Calculated properties

Calculations on Sr on Al's site in Ga7AlAs8 (F-43m) (an ordered alloy) with DD-RSH-CAM (remark: this charge state isn't settled) yield a dNN(Sr–As) at q = +1 of 2.82 Å and a Sr off-site displacement, q = +1 of 1.07 Å.